Calculated properties

PBEsol gives the band of the Ru-C stretch of CH bonded to two C and Ru (one mode per cell) at the reacting site before the step O-Ru(C5H5)* + HCOOH → O-Ru(O2CH)* + CpH (earlier: RuCp2 binds at O-H and loses Cp as CpH) on α-cristobalite SiO2(101) with 4.9 single silanols per nm² (1.6 nm² cell) (remark: not checked against measurements; less sure, as it couples to atoms that were held; rough, from few k-points) an IR intensity per cell summed over both in-plane directions of 2.8 km/mol.